First-principles data

Q: What does Buckingham (force field) give for fluorite TiO₂ in Fm3̄m?
A: The total energy with respect to the P42/nmc structure is 28.08 meV per atom.